Simulation summary

PBE run on trigonal Pb₃SeTe₂ [P3̄m1], (112̄0) surface, 6.8 Å film finished: work function Φ = 4.40 eV
PW91 run on fluorite-type cobalt disilicide, (111) surface, 12.3 Å film finished: work function Φ = 5.05 eV; vs expt.: CoSi2 (Fm-3m): work function = 4.62 eV (polycrystal)
PBEsol run on monoclinic Li₄NiPdAs₄ [C2/m], (100) surface, 18.9 Å film finished: work function Φ = 3.37 eV
PBEsol run on TiTaC2 [P4/mmm], (110) surface, 8.8 Å film finished: work function Φ = 3.93 eV
PBE run on orthorhombic TaNbN₂ [Imm2], (010) surface, 8.6 Å film finished: work function Φ = 4.87 eV
RPBE run on hexagonal HfGa [P6̄m2], (112̄0) surface, 10.9 Å film finished: work function Φ = 3.12 eV
PBEsol run on titanium disilicide, film with its surfaces parallel to the (100) planes, about 7 Å thick, with Zr for the outermost Ti finished: work function Φ = 3.63 eV
PBEsol run on orthorhombic W₂CoNi [Pmmm], (110) surface, 8.6 Å film finished: work function Φ = 5.21 eV
HSE06 run on Bi₃SbTe₆, Sn-on-Bi substitution (Sn_{Bi}) (site 2 of 3) in a sheet, 1 in 6 (remark: doubtful) finished: work function Φ = 5.16 eV
PBE run on indium bismuthide, film with its surfaces parallel to the (100) planes, about 12 Å thick finished: work function Φ = 4.01 eV
PBEsol run on orthorhombic Co₂PdNi [Pmmm], (110) surface, 6.2 Å film finished: work function Φ = 5.12 eV
r²SCAN run on ZrCuSiP [P4/nmm], (100) surface, 5.3 Å film finished: work function Φ = 4.67 eV
PBEsol run on barium monosilicide, film with its surfaces parallel to the (100) planes, about 8 Å thick finished: work function Φ = 3.10 eV
PBEsol+D3(BJ) run on monoclinic Li₃Mg₂ [C2/m], (010) surface, 9.6 Å film finished: work function Φ = 3.36 eV
r²SCAN run on WMoGe₂, film with its surfaces parallel to the (101̄0) planes, about 8 Å thick finished: work function Φ = 4.46 eV
PBE run on BeGeAs2 [R3m], (11-20) surface, 5.8 Å film finished: work function Φ = 5.28 eV
rev-vdW-DF2 run on rhombohedral TiSn₂Se₆ [R3̄], two-dimensional structure, 2 layers finished: work function Φ = 6.09 eV
PBE run on hcp Hf [P63/mmc], (10-10) surface, 13.7 Å film finished: work function Φ = 3.92 eV; vs expt.: Hf (hcp, P63/mmc): work function = 3.9 eV (photoemission)
PBE run on tetragonal HfNi₂GaAs [I4mm], (100) surface, 7.6 Å film finished: work function Φ = 3.96 eV
PBEsol run on TiPt3, (111) film, about 9 Å thick finished: work function Φ = 5.35 eV
rev-vdW-DF2 run on PtTe [R-3m], sheet, 1 layer finished: work function Φ = 4.84 eV
r²SCAN+rVV10 run on MoReS4 [C2/m], sheet, 2 layers finished: work function Φ = 4.54 eV
PBE run on rhombohedral NiFe [R3̄m], (101̄0) surface, 5.1 Å film finished: work function Φ = 4.52 eV
optB88-vdW run on tetragonal SrCu₂Ge₂ [I4/mmm], (100) surface, 6.3 Å film finished: work function Φ = 4.04 eV
PBE run on tetragonal KFe₂As₂ [I4/mmm], (101) surface, 3.6 Å film finished: work function Φ = 4.25 eV
PBEsol run on La2HgPbSi2 [Imm2], (010) surface, 9.1 Å film finished: work function Φ = 3.23 eV
LDA run on monoclinic nickel phosphorus trisulfide [C2/m], two-dimensional structure, 1 layer (remark: not the ground state; doubtful) finished: work function Φ = 5.19 eV
PBE run on cubic strontium [Fm3̄m], (001) surface, 15.0 Å film finished: work function Φ = 2.48 eV; vs expt.: Sr (Fm-3m): work function = 2.74 eV (mean of literature values, surface cleanliness less certain)
PBE run on orthorhombic TaWMo₂ [Cmm2], (010) surface, 6.8 Å film finished: work function Φ = 4.68 eV
r²SCAN run on Y2AlSnGe2, (100) film, about 10 Å thick (on the ordered crystal's own axes) finished: work function Φ = 3.07 eV
PBEsol run on CaSi, (001) film, about 8 Å thick, with Y for the outermost Ca finished: work function Φ = 3.32 eV
r²SCAN+rVV10 run on orthorhombic TaW₂CN₂ [Amm2], (010) surface, 4.4 Å film finished: work function Φ = 4.69 eV